SiC in P63mc, interstitial Al at the Si core of the basal 30° Shockley partial, 4H polytype, Burgers vector 1/3⟨1-100⟩, line along ⟨11-20⟩, glide plane (0001), core structure: glide set, with its core atoms paired along the line, one defect per 12.3 Å of line by DFT (r2SCAN) => shortest bond length of Al at the dislocation core in the +3 charge state 1.99 Å, Löwdin charge on Al at the dislocation core in charge state +3 0.96 e, core-centre distance of the minimum-energy site, charge +3 0.8 Å, excess Voronoi volume, in the undecorated dislocation core, of the lowest-energy site for defect charge +3 5.3 %